InGaZnO4 (amorphous, quench rate = 270 K/ps), In atom (with a share of the trapped electrons; neighbours O at 2.14, 2.24, 2.25 and 2.48 Å; nearest metal In at 2.86 Å; 1.78 Å from the defect) at an O vacancy holding one H (charge -1; as H on metal; the missing O was bonded to 2 In and 1 Ga; nearest metals In at 1.8 Å, Ga at 2.1 Å, In at 2.4 Å, In at 3.5 Å and Ga at 3.5 Å) by LAK ΔSCF on r2SCAN geometries (remark: not checked against measurements; a learned potential made the glass; it may ionize in a larger cell; metals trap two of the electrons, and in HSE06 such forms are almost never as stable as charge +1; without the cell's charged background, about 0.2 eV higher per unit of positive charge) → In 3d core-level binding energy shift relative to the In average in the defect-free film -0.63 eV